Simulation summary

wurtzite GaSb [P63mc] by PET-MAD-S 1.6 (machine-learned potential) -> volume per atom 28.9 A^3/atom
PbS2V [P6_3/mmc] by r2SCAN -> volume per atom 20.2 A^3/atom
D023 TiAl3 [I4/mmm] by PET-OMat-S (machine-learned potential) -> volume per atom 15.8 A^3/atom
ordered In0.5Ga0.5As [Cm], +1.6% axial strain in the [010] direction by LDA -> volume per atom 25.0 A^3/atom
Co3In2Pd3Sb2 [Pmm2] by PET-OMat-S (machine-learned potential) -> volume per atom 17.6 A^3/atom
ordered In0.5Ga0.5As0.5Sb0.5 [P3m1], at p = 1.5 GPa by PBEsol -> volume per atom 27.6 A^3/atom
ordered In0.2Ga0.6Al0.2Sb [Imm2] by PBE+D4 -> volume per atom 30.3 A^3/atom
InN3Sc2 [I4/mmm], -2.25% axial strain in the [001] direction by PBE -> volume per atom 12.0 A^3/atom